Calculated properties

Compound, Space group, Method, net spin moment [Bohr magnetons per atom]
NaYFe2O4, C2/m, r2SCAN+U, 0.0
Ba2Rh3Pb, "P6_3/mmc, hexagonal", r²SCAN, 0.0